First-principles data

the (21-34) twin boundary in WC-type WC; r2SCAN (remark: not checked against measurements; may not be converged); work of separation 4.78 J/m²
the Σ5 (001) twist grain boundary in bcc Mo; RPBE (remark: not checked against measurements); work of separation 4.06 J/m²
Σ13 (52-70)[0001] symmetric tilt grain boundary in hcp Ru; r2SCAN (remark: not checked against measurements); work of separation 5.01 J/m²
the fcc Rh(001) / 15.6 O atoms per nm² / fcc Rh(001) junction, listed from the bottom up, close-packed rows parallel; PBEsol (remark: the same calculation in r2SCAN missed its lab check; an idealized interface); work of separation along the weakest cleavage plane 1.53 J/m²
Σ77 (8-23)[11-2] symmetric tilt grain boundary in diamond-cubic Si; HSE06 (remark: not checked against measurements); work of separation 2.30 J/m²
the (50-52) twin boundary in WC-type TaN; r2SCAN (remark: not checked against measurements; a lower structure may exist); work of separation 3.34 J/m²
(114)[1-10] symmetric tilt grain boundary in WSi<sub>2</sub> with the C11b structure; r2SCAN (remark: not checked against measurements); work of separation 3.56 J/m²
the Σ29 (520)[001] symmetric tilt grain boundary in CsCl-type RuAl; PBEsol (remark: not checked against measurements; a lower structure may exist); work of separation 3.95 J/m²
β-Ga<sub>2</sub>O<sub>3</sub> twin boundary with twin plane (-201); r2SCAN (remark: not checked against measurements); work of separation 1.90 J/m²
(105)[010] symmetric tilt grain boundary in MoSi<sub>2</sub> with the C11b structure; RPBE (remark: not checked against measurements); work of separation 2.84 J/m²
Σ33(554)[1-10] symmetric tilt GB in fcc Cu; r2SCAN (remark: not checked against measurements; the work of separation may be too high; may not be converged; may depend on the cell's size); work of separation 2.78 J/m²
Σ5 (310)[001] symmetric tilt grain boundary in bcc Nb; RPBE (remark: not checked against measurements); work of separation 3.10 J/m²
Σ51 (772)[1-10] symmetric tilt grain boundary in bcc W; RPBE (remark: not checked against measurements); work of separation 4.24 J/m²
(10-12)/(10-12) symmetric tilt interface with common [1-210] axis between two grains of hcp Re; PBEsol (remark: not checked against measurements); work of separation 6.80 J/m²
the Σ59 (553)[1-10] symmetric tilt grain boundary in rock-salt TiC; RPBE (remark: not checked against measurements); work of separation 4.32 J/m²
Σ49 (9-14)[11-2] symmetric tilt grain boundary in fcc Ir; RPBE (remark: not checked against measurements; the work of separation may be too high; may not be converged); work of separation 3.79 J/m²
the CsCl-type IrAl(110) / 7.9 N atoms per nm² / CsCl-type IrAl(110) junction, listed from the bottom up, close-packed rows parallel; r2SCAN (remark: this method missed its lab check; an idealized interface; the parted faces rebuild; a lower structure may exist); work of separation along the weakest cleavage plane 2.63 J/m²
Σ27 (552)[1-10] symmetric tilt grain boundary in CsCl-type RhAl; r2SCAN (remark: not checked against measurements); work of separation 2.89 J/m²
the Σ19 (331)[1-10] symmetric tilt grain boundary in bcc Ta; r2SCAN (remark: not checked against measurements; may depend on the cell's size); work of separation 4.28 J/m²
the Si-terminated fluorite CoSi2(111) / 3.3 N atoms per nm² / Si-terminated fluorite CoSi2(111) junction, listed from the bottom up, close-packed rows parallel, the two leads aligned; PBEsol (remark: the same calculation in r2SCAN missed its lab check; an idealized interface; a lower structure may exist); work of separation along the weakest cleavage plane 3.19 J/m²
Σ5 (001) twist grain boundary in CsCl-type NiAl; PBEsol (remark: not checked against measurements); work of separation 3.95 J/m²
Σ9 (114)[1-10] symmetric tilt grain boundary in diamond-cubic Ge; PBEsol (remark: not checked against measurements; a lower structure may exist; may depend on the cell's size; the boundary is a wide layer); work of separation 1.85 J/m²
junction with 3.4 N atoms per nm² sandwiched between (001)-oriented C54 TiSi<sub>2</sub> electrodes, stacking order from bottom to top, parallel close-packed directions, axes chosen so that a < b < c; r2SCAN (remark: this method missed its lab check; an idealized interface); work of separation along the weakest cleavage plane 2.86 J/m²
(20-21)[1-210] symmetric tilt grain boundary in AlB2-type TiB2; PBEsol (remark: not checked against measurements; the cut leaves faces that lie above the crystal's plain ones); work of separation 6.32 J/m²
Σ = 17 [001](530) symmetrical tilt boundary in NaCl-type MgO; PBEsol (remark: not checked against measurements; a lower structure may exist); work of separation 1.32 J/m²
the (301)[010] symmetric tilt grain boundary in β-Sn; r2SCAN (remark: not checked against measurements; r2SCAN puts another bulk phase lower; the work of separation may be too high; may depend on the cell's size); work of separation 0.86 J/m²
(201)[010] symmetric tilt grain boundary in θ-CuAl2; r2SCAN (remark: not checked against measurements); work of separation 2.42 J/m²
Σ33(225)[1-10] symmetric tilt GB in fcc Ag; PBEsol (remark: not checked against measurements; a lower structure may exist; the work of separation may be too high; may not be converged; may depend on the cell's size); work of separation 1.94 J/m²
Σ33(441)[1-10] symmetric tilt GB in fcc Au; RPBE (remark: not checked against measurements); work of separation 0.91 J/m²
Σ35 (513)[11-2] symmetric tilt grain boundary in rock-salt TiN; r2SCAN (remark: not checked against measurements); work of separation 2.88 J/m²
(001) twin boundary in m-ZrO<sub>2</sub>; r2SCAN (remark: not checked against measurements; may depend on the cell's size); work of separation 2.76 J/m²
(31-42) TB in WC-type MoP; RPBE (remark: not checked against measurements); work of separation 2.28 J/m²